First-principles data

When the elementary step HCOOH* → COOH* + H* on CO-covered Ru(0001) with 5.9 preadsorbed CO per nm² (cell cross-section 1.02 nm^2) is calculated with RPBE//rev-vdW-DF2 (remark: the barrier may be too high, as the path starts above the reactants' lowest state; any barrier to entering the layer is left out), the transition-state level on the energy profile, with the gas-phase reactant as zero is 0.77 eV.
When the reaction HCOOH* → HCO* + OH* on Rh(211) precovered with 1.7 (Cp) per nm² (cell cross-section 1.78 nm^2) is calculated with r2SCAN+rVV10//rev-vdW-DF2 (remark: the same calculation in rev-vdW-DF2 missed its lab check on clean surfaces' barriers; the search may have missed a lower arrangement of the layer; any barrier to entering the layer is left out; the slab's lower magnetic state isn't used), the transition-state level on the energy profile, with the gas-phase reactant as zero is -0.61 eV.
We ran r2SCAN+rVV10//rev-vdW-DF2 on the reaction Mo(CH2CHCH2)Cp(CO)2* → Mo(CH2CHCH)Cp(CO)2* + H* on Mo(110) precovered with 4.6 O per nm² (cell cross-section 1.75 nm^2) (remark: the same calculation in rev-vdW-DF2 missed its lab check on clean surfaces' barriers; any barrier to entering the layer is left out) and found that its transition-state level on the energy profile, with the gas-phase reactant as zero is -4.93 eV.
We ran RPBE//rev-vdW-DF2 on the reaction Ir(cod)(Cp)* → Ir(cod)* + (Cp)* on Ir(111) precovered with 5.6 NH per nm² (1.61 nm² cell, cod: 1,5-cyclooctadiene) (remark: the layer has a lower arrangement that the search missed; the search may have missed a lower arrangement of the layer; the saddle is mainly another motion than the bond's breaking) and found that its transition-state level on the energy profile, with the gas-phase reactant as zero is 2.84 eV.